Calculated properties

r²SCAN+rVV10 gives a free-standing (01-11) film of 6 cation layers cut from hexagonal (P-3m1) La2O3 (indexed on a 3.9 × 3.9 × 6.1 Å cell, 2×1 cell, with 8 H2O taken up on each face per 55 Å² cell) (remark: not checked against measurements) an energy relative to the bulk hexagonal (P-3m1) phase and free H2O at 0 K of -436.8 meV per cation.